Calculated properties

Compound  Symmetry  Method  Result
Y2NiRh  P2_1/m, #11  r²SCAN  imaginary dielectric function ε_2 (interband only) at 0.5 eV 28; imaginary dielectric function ε_2 (interband only) at 0.75 eV 16; imaginary dielectric function ε_2 (interband only) at 1 eV 27; imaginary dielectric function ε_2 (interband only) at 1.25 eV 30; imaginary dielectric function ε_2 (interband only) at 1.5 eV 29; imaginary dielectric function ε_2 (interband only) at 2 eV 24
Mg4Pd3Zn  P4/mmm, #123  r²SCAN  imaginary dielectric function ε_2 (interband only) at 0.5 eV 77; imaginary dielectric function ε_2 (interband only) at 0.75 eV 59; imaginary dielectric function ε_2 (interband only) at 1 eV 31; imaginary dielectric function ε_2 (interband only) at 1.25 eV 25; imaginary dielectric function ε_2 (interband only) at 1.5 eV 15; imaginary dielectric function ε_2 (interband only) at 2 eV 11
Sc3PdSi3  C2/m, #12  r²SCAN  imaginary dielectric function ε_2 (interband only) at 0.5 eV 61; imaginary dielectric function ε_2 (interband only) at 0.75 eV 42; imaginary dielectric function ε_2 (interband only) at 1 eV 30; imaginary dielectric function ε_2 (interband only) at 1.25 eV 16; imaginary dielectric function ε_2 (interband only) at 1.5 eV 14; imaginary dielectric function ε_2 (interband only) at 2 eV 16
Mn7Co  Im-3m, #229  r²SCAN  imaginary dielectric function ε_2 (interband only) at 0.5 eV 43; imaginary dielectric function ε_2 (interband only) at 0.75 eV 40; imaginary dielectric function ε_2 (interband only) at 1 eV 16; imaginary dielectric function ε_2 (interband only) at 1.25 eV 14; imaginary dielectric function ε_2 (interband only) at 1.5 eV 13; imaginary dielectric function ε_2 (interband only) at 2 eV 15
Mg8Pd2Ag  C2/m, #12  r²SCAN  imaginary dielectric function ε_2 (interband only) at 3 eV 6.5; imaginary dielectric function ε_2 (interband only) at 5 eV 2.3
Ca2Cu6Ge5  I4/mmm  r²SCAN  imaginary dielectric function ε_2 (interband only) at 0.5 eV 74; imaginary dielectric function ε_2 (interband only) at 0.75 eV 44; imaginary dielectric function ε_2 (interband only) at 1 eV 28; imaginary dielectric function ε_2 (interband only) at 1.25 eV 18; imaginary dielectric function ε_2 (interband only) at 1.5 eV 14; imaginary dielectric function ε_2 (interband only) at 2 eV 5.6
CaZn2Sn2  P2_1/m, #11  r²SCAN  imaginary dielectric function ε_2 (interband only) at 3 eV 23; imaginary dielectric function ε_2 (interband only) at 5 eV 4.9
La3GeS2  P-3m1  r2SCAN+rVV10  imaginary dielectric function ε_2 (interband only) at 0.5 eV 12; imaginary dielectric function ε_2 (interband only) at 0.75 eV 11; imaginary dielectric function ε_2 (interband only) at 1 eV 11; imaginary dielectric function ε_2 (interband only) at 1.25 eV 11; imaginary dielectric function ε_2 (interband only) at 1.5 eV 7.6; imaginary dielectric function ε_2 (interband only) at 2 eV 6.2